- gas-phase oxidative addition Rh(C2H4)Cp + CH3CH2I → Rh(C2H4)(C2H5)CpI: transition-state theory with Eckart tunneling on r²SCAN-D4//ωB97X-D3(BJ) (remark: the same calculation in ωB97M-V missed its lab check on rates; may be far slower at low pressure; backside and radical paths weren't searched) log10 of the rate constant in cm³ molecule⁻¹ s⁻¹ (100 °C, high-pressure limit) -13.7, log10 of the rate constant in cm³ molecule⁻¹ s⁻¹ (200 °C, high-pressure limit) -14.0, log10 of the rate constant in cm³ molecule⁻¹ s⁻¹ (300 °C, high-pressure limit) -14.2, log10 of the rate constant in cm³ molecule⁻¹ s⁻¹ (400 °C, high-pressure limit) -14.3
- gas-phase proton-transfer reaction WF<sub>6</sub> + CH<sub>3</sub>OH → W(CH<sub>3</sub>O)F<sub>5</sub> + HF: transition-state theory with Eckart tunneling on ωB97M-V//ωB97X-D3(BJ) (remark: this method missed its lab check on rates) log10 of the rate constant in cm³ molecule⁻¹ s⁻¹ (100 °C, high-pressure limit) -21.7, log10 of the rate constant in cm³ molecule⁻¹ s⁻¹ (200 °C, high-pressure limit) -20.0, log10 of the rate constant in cm³ molecule⁻¹ s⁻¹ (300 °C, high-pressure limit) -18.9, log10 of the rate constant in cm³ molecule⁻¹ s⁻¹ (400 °C, high-pressure limit) -18.1